DFT results

We ran MACE-MPA-0+D3(BJ) (machine-learned potential) on C5H3ClN2O2 [P1] (under an applied pressure of 8 GPa) (remark: without LO-TO splitting) and found that its highest optical phonon frequency at Γ is 3251 cm-1.